beta-Si3N4 [P63/m], Re on Si's site / DD-RSH-CAM (remark: spin-orbit coupling matters here, and is left out; less sure for a partly filled d or f shell) / (−1/−3) charge transition level above the VBM 5.19 eV / (−1/−3) charge transition level below the CBM 1.68 eV / (−3/−4) charge transition level above the VBM 5.88 eV / (−3/−4) charge transition level below the CBM 0.99 eV